Simulation summary

Ga5Sb3Se3 (Pmm2, orthorhombic) / PET-MAD-S 1.6 (machine-learned potential) / lowest optical phonon frequency at Γ (imaginary shown as negative) 38.29 cm^-1
Pd7Tl (Fm-3m) / PET-MAD-S 1.6 (machine-learned potential) / lowest optical phonon frequency at Γ (imaginary shown as negative) 75.94 cm^-1
C23H11F5O2S2 (P-1, triclinic), at 0.5 GPa / rVV10 / lowest optical phonon frequency at Γ (imaginary shown as negative) 37.82 cm^-1
CuSc4MnSe8 (R3m, rhombohedral) / PET-OMat-S (machine-learned potential) / lowest optical phonon frequency at Γ (imaginary shown as negative) 55.81 cm^-1